Relaxed structures from a DFT study of these cases:
- an O vacancy with added 2 H near the interface of SiO2 on GaN(1-100)
- an O vacancy near the interface of SiO2 on GaN(1-100)

They can include metastable forms and reference structures, such as a clean host or a free molecule. Learned potentials proposed many of the starting structures, and made any amorphous part.

A periodic cell (Ga80H6N80O69Si35, charge +3, net moment 1 μB), relaxed in r2SCAN:
270
Lattice="12.7344 0 0 0 10.3688 0 -0.7418 0.9081 25.2844" pbc="T T T"
N 10.903 4.689 0.42
Ga 10.914 2.716 0.594
N 4.58 4.816 0.624
Ga 10.944 7.922 0.637
Ga 1.401 8.033 0.584
N 10.859 9.877 0.64
N 1.467 10.023 0.595
Ga 1.413 2.783 0.694
N 7.721 4.608 0.714
N 1.405 4.734 0.674
Ga 7.746 7.999 0.694
Ga 4.6 2.86 0.802
Ga 4.554 8.036 0.78
N 4.625 9.992 0.825
Ga 7.739 2.688 0.945
N 7.703 9.963 0.907
Ga 12.527 0.225 1.489
Ga 9.352 5.352 1.55
Ga 12.492 5.413 1.466
N 12.519 2.174 1.581
Ga 2.977 5.466 1.589
N 9.356 7.298 1.626
N 12.561 7.365 1.581
Ga 9.354 0.197 1.716
Ga 2.991 0.264 1.687
N 9.413 2.143 1.731
N 2.991 2.215 1.694
Ga 6.171 5.412 1.654
N 2.926 7.407 1.665
N 6.16 7.353 1.682
Ga 6.153 0.248 1.832
N 6.119 2.189 1.839
Ga 12.523 2.813 3.414
N 2.985 4.799 3.442
N 9.363 4.763 3.431
N 12.52 4.775 3.358
Ga 12.545 7.996 3.413
N 12.54 9.96 3.381
Ga 2.98 2.843 3.503
Ga 9.385 2.81 3.52
N 6.163 4.788 3.504
Ga 2.953 8.012 3.49
Ga 6.168 7.987 3.512
Ga 9.365 7.96 3.456
N 9.365 9.917 3.529
N 2.977 9.969 3.507
Ga 6.16 2.839 3.606
N 6.16 9.936 3.618
Ga 1.367 5.42 4.334
Ga 10.962 5.411 4.342
Ga 1.364 0.241 4.363
Ga 7.785 0.218 4.442
Ga 10.975 0.214 4.372
N 1.37 2.196 4.396
N 10.976 2.171 4.426
Ga 4.559 5.433 4.397
Ga 7.781 5.412 4.384
N 1.368 7.37 4.419
N 4.55 7.378 4.432
N 7.775 7.356 4.423
N 10.971 7.36 4.394
Ga 4.552 0.237 4.451
N 4.549 2.191 4.475
N 7.787 2.177 4.462
Ga 1.381 2.833 6.218
Ga 10.959 2.827 6.237
N 1.386 4.787 6.211
N 7.777 4.781 6.248
N 10.958 4.781 6.216
Ga 1.384 8.012 6.24
Ga 7.776 8.004 6.243
Ga 10.968 8.004 6.222
N 1.384 9.969 6.23
N 10.963 9.958 6.235
Ga 4.571 2.839 6.274
Ga 7.784 2.829 6.269
N 4.576 4.79 6.258
Ga 4.564 8.012 6.257
N 4.564 9.963 6.29
N 7.781 9.956 6.284
Ga -0.195 5.425 7.142
Ga 2.972 5.431 7.135
Ga 6.182 5.425 7.148
Ga 9.376 5.422 7.142
Ga -0.198 10.607 7.14
Ga 2.965 10.608 7.148
Ga 6.179 10.607 7.141
N -0.194 2.191 7.183
N 2.97 2.192 7.177
N 6.179 2.195 7.194
N 9.373 2.19 7.205
N -0.185 7.376 7.214
N 2.968 7.383 7.217
N 6.167 7.374 7.179
N 9.379 7.373 7.171
Ga 9.379 10.604 7.155
Ga 2.986 2.846 8.972
Ga 9.366 2.843 9.019
Ga -0.204 2.851 8.985
Ga 6.196 2.855 8.997
N -0.189 4.802 9.02
N 2.986 4.796 9.003
N 6.192 4.802 9.025
N 9.378 4.79 9.009
Ga -0.177 8.013 9.04
Ga 2.976 8.021 9.044
Ga 6.176 8.01 8.993
Ga 9.383 8.025 8.981
N -0.204 9.965 9.004
N 2.98 9.976 9.026
N 6.189 9.963 8.989
N 9.369 9.981 9.017
Ga 4.617 10.61 9.839
N 1.402 2.189 9.908
N 4.592 2.194 9.924
Ga 4.579 5.436 9.894
Ga 7.803 5.425 9.927
Ga 10.948 5.428 9.943
Ga 1.407 5.457 9.914
N 7.784 7.377 9.9
Ga 1.364 10.605 9.871
Ga 7.764 10.634 9.889
Ga 10.955 10.624 9.916
N 7.757 2.221 9.993
N 10.958 2.211 9.967
N 4.573 7.387 9.99
N 10.964 7.382 9.971
N 1.413 7.403 10.086
Ga 1.386 2.903 11.661
Ga 4.609 2.872 11.695
Ga 7.798 8.058 11.673
N 4.636 9.956 11.726
N 7.737 10.012 11.718
Ga 7.774 2.871 11.815
Ga 10.955 2.876 11.774
N 1.41 4.838 11.764
N 4.596 4.801 11.756
N 7.835 4.802 11.812
N 10.929 4.818 11.815
Ga 4.621 8.004 11.811
Ga 10.947 8.033 11.769
N 1.361 9.936 11.782
N 10.967 9.984 11.763
Ga 1.396 7.996 11.964
Ga 3.005 10.603 12.271
N 2.989 2.134 12.578
Ga 6.218 5.428 12.633
Ga 9.347 10.609 12.63
N -0.125 2.202 12.658
N 9.364 2.175 12.683
Ga -0.208 5.415 12.72
N 6.259 7.365 12.661
N 9.336 7.449 12.703
Ga -0.221 10.6 12.735
Ga 6.199 10.567 12.743
Ga 3.005 5.353 12.799
Ga 9.384 5.465 12.846
N 6.089 2.188 12.865
N -0.233 7.363 12.908
N 3.088 7.489 13.058
H 9.407 2.462 13.663
O 9.134 9.805 14.229
Si 2.899 2.085 14.287
Si 0.014 2.891 14.257
O -0.095 4.479 14.28
O 6.258 4.557 14.263
Si 6.354 7.976 14.313
Si 9.22 8.209 14.307
O 6.025 9.546 14.254
O -0.134 9.652 14.309
Si 5.896 3.03 14.372
Si 12.167 8.12 14.493
O 9.607 5.106 14.627
H 3.332 0.749 14.745
Si 3.587 7.596 14.75
O 4.104 3.174 14.784
O 1.498 2.51 14.871
O 7.816 7.625 14.937
O 11.628 2.051 15.039
O 5.117 7.118 14.994
O 10.642 7.836 14.99
H 3.99 3.638 15.634
H 1.582 6.722 15.551
O 3.508 8.986 15.585
O 6.192 2.192 15.687
O 2.596 6.5 15.7
O 0.238 7.372 15.726
O 8.212 3.599 16.161
Si 9.462 4.625 16.159
Si 11.391 2.312 16.625
O 10.733 3.773 16.711
Si 7.234 2.578 16.895
O 10.541 1.078 17.186
Si 3.781 9.171 17.226
O 7.928 1.19 17.262
O 0.108 2.365 17.315
O 9.231 5.711 17.333
Si -0.047 7.513 17.39
Si 2.693 6.376 17.483
O 2.598 10.206 17.599
O 0.206 9.067 17.712
O 3.623 7.631 17.777
O 3.297 4.971 17.934
O 1.156 6.528 17.891
O 5.166 9.649 17.898
O 11.294 7.058 17.971
Si 9.251 0.987 18.157
O 6.512 3.238 18.165
Si 9.934 6.414 18.618
Si 1.338 9.844 18.576
O 9.167 9.92 18.806
Si 0.443 2.323 18.901
O 1.703 3.265 19.125
O 9.368 2.204 19.225
O 8.841 7.453 19.161
O 0.787 0.792 19.288
Si 3.079 4.025 19.303
O 4.279 2.977 19.383
Si 5.854 2.66 19.543
Si 5.593 9.919 19.493
O 6.07 1.079 19.607
O 1.911 8.77 19.609
O 11.915 2.859 19.719
Si 8.522 8.87 19.846
O 10.395 5.55 19.919
O 6.895 9.042 19.931
Si 10.526 2.343 20.376
O 4.255 9.738 20.405
O 2.996 4.922 20.619
Si 2.963 8.827 20.844
O 10.787 0.858 20.903
O 6.501 3.3 20.867
O 3.591 7.383 21.039
O 8.159 5.324 21.18
O 5.468 5.653 21.176
O 9.355 9.045 21.237
Si 9.752 5.041 21.34
O 10.039 3.446 21.436
Si 3.907 5.905 21.522
Si 6.723 4.724 21.606
O 12.034 8.998 21.742
Si 10.657 9.877 21.788
O 2.022 9.24 22.062
O 10.357 5.714 22.711
Si 0.553 9.328 22.765
O 3.487 5.737 23.082
O 0.292 10.91 23.099
O 6.715 4.66 23.216
O 10.519 10.412 23.296
O 2.627 0.873 23.841
O 8.212 11.031 23.821
O 8.284 6.597 23.946
O 5.429 11.055 23.884
Si 9.891 6.444 24.104
O 5.625 6.799 24.108
O 0.565 8.454 24.116
Si 9.745 1.027 24.282
Si 1.096 1.292 24.257
Si 6.911 5.859 24.275
O 10.097 2.592 24.36
O 0.806 2.858 24.37
Si 4.035 6.587 24.352
O 10.466 7.903 24.357
Si 6.861 1.152 24.547
Si 4.031 1.285 24.498
O 4.077 2.881 24.541
O 3.46 8.066 24.498
H 7.049 8.7 24.471
O 6.954 2.724 24.674
H 0.695 5.97 24.988

A periodic cell (Ga80H6N80O69Si35, charge +3, net moment 1 μB), relaxed in r2SCAN:
270
Lattice="12.7344 0 0 0 10.3688 0 -0.7418 0.9081 25.2844" pbc="T T T"
N 10.907 4.704 0.418
Ga 10.914 2.729 0.595
N 4.586 4.825 0.628
Ga 10.944 7.933 0.641
Ga 1.405 8.04 0.592
N 10.862 9.889 0.635
N 1.469 10.03 0.59
Ga 1.415 2.791 0.688
N 7.727 4.615 0.707
N 1.408 4.743 0.672
Ga 7.748 8.006 0.695
Ga 4.603 2.868 0.802
Ga 4.558 8.046 0.785
N 4.629 10.002 0.824
Ga 7.741 2.694 0.944
N 7.707 9.97 0.904
Ga 12.529 0.235 1.49
Ga 12.496 5.422 1.471
N 12.52 2.184 1.575
Ga 9.353 5.362 1.553
Ga 2.979 5.473 1.592
N 9.358 7.308 1.625
N 12.562 7.375 1.579
Ga 9.355 0.206 1.719
Ga 2.994 0.273 1.688
N 2.991 2.224 1.688
N 9.414 2.152 1.729
Ga 6.177 5.419 1.658
N 2.93 7.415 1.664
N 6.164 7.36 1.682
Ga 6.156 0.256 1.834
N 6.122 2.197 1.837
Ga 12.52 2.821 3.412
N 2.982 4.806 3.44
N 9.358 4.771 3.429
N 12.516 4.784 3.356
Ga 12.542 8.005 3.415
N 12.536 9.969 3.377
Ga 2.977 2.85 3.501
Ga 9.381 2.818 3.52
N 6.162 4.795 3.503
Ga 2.951 8.02 3.492
Ga 6.166 7.995 3.515
Ga 9.361 7.968 3.459
N 9.361 9.925 3.527
N 2.974 9.976 3.503
Ga 6.158 2.846 3.606
N 6.157 9.943 3.616
Ga 1.363 5.427 4.335
Ga 10.957 5.419 4.343
Ga 1.361 0.248 4.363
Ga 7.78 0.226 4.446
Ga 10.971 0.222 4.373
N 1.366 2.203 4.388
N 10.971 2.178 4.42
Ga 4.557 5.44 4.399
Ga 7.777 5.419 4.389
N 1.366 7.378 4.416
N 4.548 7.385 4.43
N 7.772 7.363 4.423
N 10.968 7.368 4.393
Ga 4.549 0.244 4.452
N 4.546 2.198 4.469
N 7.784 2.184 4.459
Ga 1.372 2.839 6.213
Ga 10.946 2.833 6.232
N 1.377 4.794 6.207
N 7.768 4.787 6.247
N 10.948 4.788 6.212
Ga 1.378 8.019 6.24
Ga 7.767 8.011 6.247
Ga 10.96 8.011 6.224
N 1.376 9.975 6.226
N 10.954 9.964 6.233
Ga 4.564 2.844 6.271
Ga 7.774 2.834 6.27
N 4.569 4.797 6.255
Ga 4.558 8.018 6.259
N 4.556 9.969 6.287
N 7.769 9.962 6.284
Ga -0.205 5.432 7.139
Ga 2.965 5.437 7.135
Ga 9.365 5.427 7.146
Ga -0.205 10.612 7.14
Ga 2.957 10.614 7.149
Ga 6.167 10.613 7.149
N -0.207 2.196 7.167
N 2.961 2.198 7.164
N 6.17 2.2 7.189
N 9.363 2.197 7.201
Ga 6.173 5.431 7.153
N -0.193 7.383 7.21
N 2.961 7.389 7.214
N 6.159 7.38 7.179
N 9.371 7.379 7.169
Ga 9.368 10.611 7.155
Ga 2.974 2.85 8.962
Ga 9.343 2.847 9.02
Ga -0.224 2.855 8.968
Ga 6.179 2.858 8.999
N -0.204 4.808 9.013
N 2.974 4.802 8.997
N 6.178 4.807 9.025
N 9.362 4.795 9.009
Ga -0.187 8.02 9.038
Ga 2.968 8.029 9.044
Ga 6.163 8.017 8.997
Ga 9.368 8.03 8.982
N -0.212 9.971 9.002
N 2.968 9.981 9.019
N 6.168 9.97 8.995
N 9.354 9.985 9.013
N 1.376 2.192 9.872
N 4.573 2.2 9.909
Ga 4.567 5.443 9.901
Ga 7.786 5.425 9.937
Ga 10.935 5.431 9.938
Ga 1.395 5.466 9.904
N 7.772 7.379 9.899
Ga 1.361 10.606 9.879
Ga 4.592 10.617 9.858
Ga 7.747 10.641 9.89
Ga 10.941 10.629 9.907
N 7.742 2.227 9.992
N 10.941 2.216 9.956
N 4.561 7.394 9.992
N 10.953 7.384 9.965
N 1.403 7.411 10.081
Ga 1.363 2.915 11.612
Ga 4.583 2.874 11.69
N 1.388 4.848 11.749
Ga 7.778 8.058 11.673
N 4.6 9.964 11.74
N 7.718 10.01 11.716
Ga 7.722 2.867 11.833
Ga 10.921 2.879 11.76
N 4.58 4.809 11.753
N 7.819 4.804 11.818
N 10.915 4.821 11.817
Ga 4.611 8.013 11.816
Ga 10.931 8.036 11.761
N 1.359 9.936 11.784
N 10.947 9.985 11.752
Ga 1.396 7.998 11.961
Ga 2.984 10.62 12.362
N 2.923 2.18 12.51
N -0.146 2.19 12.63
Ga 9.324 10.613 12.618
N 9.343 2.178 12.675
Ga -0.217 5.423 12.704
Ga 6.197 5.41 12.665
N 6.247 7.36 12.665
N 9.325 7.454 12.701
Ga -0.231 10.582 12.707
Ga 6.175 10.592 12.736
N 6.068 2.197 12.83
Ga 2.995 5.326 12.806
Ga 9.364 5.469 12.838
N -0.245 7.369 12.904
N 3.079 7.488 13.068
H 9.368 2.463 13.656
Si 2.927 2.116 14.228
Si 0.028 2.878 14.196
O 6.025 9.557 14.247
O 9.152 9.815 14.229
O -0.066 4.46 14.263
O 6.233 4.522 14.269
Si 6.353 7.989 14.307
Si 9.215 8.218 14.301
O -0.162 9.664 14.308
Si 5.756 3.01 14.39
H 3.149 0.629 14.458
Si 12.154 8.125 14.483
O 9.627 5.125 14.632
Si 3.595 7.602 14.745
O 4.138 2.99 14.764
O 1.484 2.442 14.899
O 7.815 7.639 14.938
O 11.648 2.062 15.045
O 5.123 7.139 15.008
O 10.634 7.836 14.993
H 1.625 6.676 15.54
O 6.327 2.143 15.605
O 3.501 8.995 15.586
O 2.623 6.498 15.717
O 0.231 7.38 15.715
O 8.36 3.53 16.212
Si 9.498 4.661 16.161
H 0.936 2.334 16.608
Si 11.344 2.376 16.584
O 10.849 3.874 16.718
Si 7.28 2.537 16.843
Si 3.799 9.192 17.21
O 7.973 1.148 17.256
O 10.61 1.165 17.282
O 0.197 2.366 17.262
O 9.245 5.723 17.349
Si -0.038 7.518 17.366
Si 2.711 6.399 17.493
O 2.61 10.229 17.607
O 0.219 9.076 17.7
O 3.622 7.668 17.789
O 1.163 6.539 17.881
O 5.18 9.668 17.89
O 3.317 5.031 18.02
O 11.309 7.074 17.974
O 6.556 3.192 18.122
Si 9.258 0.985 18.188
Si 9.96 6.423 18.629
Si 1.36 9.817 18.57
O 9.243 9.9 18.796
Si 0.498 2.315 18.973
O 1.736 3.268 19.099
O 8.869 7.449 19.195
O 0.791 0.782 19.27
O 9.323 2.182 19.282
O 4.306 2.954 19.336
Si 3.136 4.029 19.319
Si 5.887 2.651 19.502
Si 5.615 9.911 19.485
O 6.084 1.07 19.625
O 11.871 2.854 19.557
O 1.911 8.767 19.62
Si 8.558 8.879 19.848
O 10.434 5.553 19.921
O 6.934 9.052 19.909
Si 10.531 2.341 20.368
O 4.285 9.683 20.404
O 3.032 4.816 20.698
O 6.513 3.317 20.826
Si 2.982 8.79 20.845
O 10.882 0.874 20.884
O 3.548 7.316 20.991
O 8.194 5.299 21.173
O 5.487 5.665 21.183
O 9.383 9.09 21.238
Si 9.789 5.052 21.346
O 10.131 3.461 21.434
Si 3.921 5.874 21.542
Si 6.744 4.723 21.596
O 12.061 9 21.745
Si 10.698 9.899 21.79
O 2.054 9.219 22.067
O 10.38 5.731 22.714
Si 0.583 9.323 22.771
O 3.493 5.744 23.098
O 0.322 10.908 23.085
O 6.734 4.657 23.204
O 10.54 10.458 23.281
O 2.637 0.883 23.837
O 8.219 11.035 23.818
O 8.292 6.596 23.93
O 5.435 11.063 23.881
Si 9.898 6.459 24.108
O 5.635 6.796 24.096
O 0.581 8.454 24.122
Si 9.747 1.045 24.284
Si 1.105 1.296 24.257
Si 6.921 5.858 24.269
O 10.461 7.926 24.349
O 10.089 2.611 24.356
O 0.804 2.861 24.362
Si 4.047 6.597 24.363
Si 6.867 1.157 24.546
Si 4.039 1.295 24.5
O 4.083 2.892 24.539
O 3.478 8.078 24.497
H 7.05 8.703 24.472
O 6.961 2.729 24.671
H 0.697 5.984 24.988

A periodic cell (Ga80H6N80O69Si35, charge +4), relaxed in r2SCAN:
270
Lattice="12.7344 0 0 0 10.3688 0 -0.7418 0.9081 25.2844" pbc="T T T"
N 10.905 4.708 0.444
Ga 10.913 2.733 0.598
N 4.583 4.823 0.627
Ga 10.946 7.941 0.645
Ga 1.403 8.042 0.583
N 10.861 9.894 0.64
N 1.467 10.031 0.596
Ga 1.415 2.793 0.684
N 7.727 4.621 0.725
N 1.406 4.745 0.675
Ga 7.746 8.01 0.696
Ga 4.6 2.869 0.797
Ga 4.555 8.044 0.775
N 4.626 10 0.828
Ga 7.737 2.699 0.944
N 7.704 9.972 0.915
Ga 12.53 0.239 1.481
Ga 12.497 5.428 1.469
N 12.521 2.188 1.583
Ga 9.352 5.368 1.557
Ga 2.981 5.476 1.582
N 9.357 7.313 1.633
N 12.564 7.378 1.59
Ga 9.354 0.211 1.714
Ga 2.992 0.274 1.681
N 2.99 2.225 1.693
N 9.412 2.156 1.736
Ga 6.171 5.422 1.651
N 2.928 7.416 1.668
N 6.16 7.362 1.687
Ga 6.152 0.26 1.83
N 6.118 2.2 1.843
Ga 12.525 2.826 3.409
N 2.985 4.81 3.446
N 9.363 4.777 3.444
N 12.524 4.788 3.367
Ga 12.548 8.012 3.412
N 12.541 9.975 3.384
Ga 9.383 2.824 3.518
Ga 2.98 2.854 3.497
N 6.16 4.801 3.511
Ga 2.953 8.025 3.485
Ga 6.165 8.001 3.508
Ga 9.365 7.976 3.454
N 9.364 9.933 3.534
N 2.977 9.981 3.509
Ga 6.157 2.852 3.603
N 6.157 9.948 3.623
Ga 1.371 5.434 4.33
Ga 10.965 5.427 4.337
Ga 7.782 0.234 4.436
Ga 10.976 0.231 4.364
Ga 1.366 0.255 4.357
Ga 4.549 0.251 4.446
N 1.371 2.209 4.4
N 10.976 2.186 4.428
Ga 4.557 5.447 4.394
Ga 7.778 5.428 4.379
N 1.371 7.383 4.426
N 4.548 7.39 4.439
N 7.773 7.371 4.426
N 10.973 7.374 4.397
N 4.547 2.204 4.481
N 7.784 2.191 4.465
Ga 1.381 2.846 6.213
Ga 10.958 2.843 6.229
N 1.391 4.801 6.223
N 10.963 4.798 6.225
Ga 1.387 8.029 6.236
Ga 7.774 8.024 6.234
Ga 10.97 8.023 6.213
N 1.386 9.984 6.236
N 10.964 9.975 6.239
Ga 7.78 2.845 6.263
Ga 4.566 2.853 6.272
N 4.571 4.805 6.272
N 7.772 4.797 6.254
Ga 4.561 8.029 6.253
N 4.56 9.978 6.297
N 7.775 9.973 6.289
Ga -0.195 0.255 7.133
Ga 6.172 0.257 7.137
Ga 9.377 0.257 7.14
Ga -0.19 5.444 7.133
Ga 2.97 5.449 7.138
Ga 6.179 5.446 7.135
Ga 9.375 5.444 7.123
Ga 2.963 10.624 7.148
N -0.195 2.208 7.184
N 2.967 2.208 7.188
N 6.175 2.213 7.201
N 9.37 2.21 7.203
N -0.182 7.391 7.218
N 2.968 7.397 7.231
N 6.164 7.391 7.182
N 9.38 7.392 7.165
Ga -0.207 2.861 8.976
Ga 2.979 2.855 8.977
Ga 6.188 2.868 8.996
Ga 9.36 2.864 9.005
N -0.182 4.816 9.037
N 2.983 4.81 9.042
N 6.188 4.818 9.038
N 9.376 4.813 9.002
Ga -0.174 8.037 9.031
Ga 2.974 8.04 9.048
Ga 6.174 8.039 8.982
Ga 9.387 8.056 8.959
N -0.198 9.985 9.011
N 2.977 9.992 9.041
N 6.177 9.988 9.002
N 9.366 10.006 9.012
N 1.39 2.21 9.917
N 4.586 2.217 9.936
Ga 1.395 5.474 9.915
Ga 4.591 5.463 9.874
Ga 7.805 5.457 9.889
Ga 10.948 5.464 9.903
N 7.787 7.402 9.884
Ga 1.366 10.621 9.882
Ga 4.604 10.631 9.854
Ga 10.953 10.648 9.9
Ga 7.762 10.668 9.871
N 10.95 2.235 9.957
N 7.754 2.253 9.995
N 4.575 7.404 10.005
N 10.965 7.41 9.961
N 1.416 7.41 10.109
Ga 7.808 8.121 11.633
Ga 1.379 2.878 11.68
Ga 4.575 2.854 11.717
N 7.735 10.06 11.706
Ga 7.752 2.875 11.82
Ga 10.944 2.893 11.751
N 4.611 4.812 11.82
N 7.827 4.823 11.813
N 10.936 4.849 11.785
Ga 4.628 8.051 11.816
Ga 10.969 8.078 11.751
N 1.359 9.954 11.808
N 4.615 9.985 11.765
N 10.963 10.019 11.75
N 1.422 4.835 11.859
Ga 1.38 8.029 11.977
Ga 2.987 10.636 12.335
Ga 3.027 5.537 12.547
N 2.952 2.142 12.582
Ga 6.24 5.521 12.583
N 6.287 7.428 12.632
Ga 9.348 10.642 12.613
N -0.158 2.233 12.663
N 9.359 2.211 12.681
Ga -0.218 5.475 12.716
Ga 9.389 5.54 12.696
N 9.341 7.481 12.671
Ga -0.236 10.621 12.747
Ga 6.202 10.608 12.745
N 6.088 2.236 12.862
N -0.24 7.397 12.904
N 3.123 7.392 13.067
H 9.404 2.47 13.668
O 9.144 9.829 14.211
Si 2.914 2.311 14.324
Si -0.049 2.929 14.258
O 12.239 4.486 14.267
O 6.371 4.552 14.279
Si 6.389 8.028 14.3
Si 9.235 8.239 14.285
O 6.106 9.601 14.263
O -0.182 9.682 14.308
Si 5.712 3.017 14.385
Si 12.176 8.14 14.531
O 4.128 3.358 14.562
H 10.797 4.835 14.59
O 9.792 5.028 14.692
O 1.498 2.904 14.756
Si 3.622 7.456 14.844
H 3.185 0.988 14.928
O 5.221 7.104 14.943
O 7.851 7.601 14.899
H 7.015 4.7 15.031
O 10.628 7.81 14.955
O 11.692 1.98 15.08
O 2.861 6.262 15.636
O 3.555 8.916 15.556
O 6.176 2.276 15.703
O 0.213 7.389 15.71
O 7.953 3.997 16.16
Si 9.442 4.619 16.325
Si 11.434 2.181 16.674
O 10.523 3.524 16.723
Si 7.2 2.717 16.898
O 8.185 1.486 17.054
Si 3.81 9.093 17.219
O 10.683 0.925 17.312
O 0.134 2.444 17.32
Si 2.765 6.253 17.316
O 9.382 5.743 17.424
Si 0.076 7.473 17.355
O 2.67 10.178 17.588
O 3.62 7.563 17.731
O 0.305 9.034 17.683
O 1.236 6.432 17.794
O 5.2 9.565 17.909
O 3.387 4.921 17.954
O 11.424 7.068 18.03
Si 9.294 1.056 18.156
O 6.547 3.243 18.241
Si 1.407 9.819 18.561
Si 10.075 6.499 18.712
O 8.905 10.039 18.784
Si 0.51 2.328 18.909
O 1.777 3.236 19.141
O 0.817 0.778 19.23
O 9.445 2.269 19.213
O 8.948 7.542 19.152
Si 3.14 4.028 19.314
O 4.322 2.957 19.485
Si 5.596 9.878 19.502
O 6.128 1.034 19.562
Si 5.883 2.616 19.609
O 1.954 8.756 19.617
O 11.987 2.872 19.734
Si 8.487 8.912 19.86
O 10.465 5.609 20.003
O 6.86 8.965 19.993
Si 10.595 2.366 20.383
O 4.259 9.767 20.421
O 3.011 4.936 20.624
O 10.828 0.862 20.866
O 6.57 3.236 20.925
Si 2.992 8.816 20.859
O 3.676 7.4 21.081
O 8.195 5.297 21.184
O 5.496 5.594 21.182
O 9.356 9.109 21.219
Si 9.789 5.043 21.385
O 10.106 3.453 21.454
Si 3.938 5.897 21.522
Si 6.761 4.69 21.627
O 12.032 8.994 21.752
Si 10.676 9.903 21.781
O 2.03 9.214 22.07
O 10.37 5.71 22.762
Si 0.562 9.316 22.765
O 3.509 5.728 23.086
O 0.301 10.901 23.096
O 6.764 4.668 23.238
O 10.525 10.456 23.28
O 2.629 0.875 23.843
O 8.213 11.036 23.829
O 5.43 11.054 23.889
O 8.294 6.634 23.972
Si 9.898 6.466 24.131
O 5.634 6.807 24.117
O 0.566 8.449 24.124
Si 9.744 1.048 24.28
Si 1.098 1.293 24.25
Si 6.925 5.878 24.284
Si 4.042 6.591 24.347
O 10.084 2.614 24.366
O 0.801 2.858 24.368
O 10.479 7.926 24.37
Si 6.86 1.155 24.55
Si 4.032 1.291 24.496
O 4.079 2.886 24.542
O 3.461 8.067 24.502
H 7.042 8.716 24.475
O 6.946 2.726 24.681
H 0.694 5.986 24.99
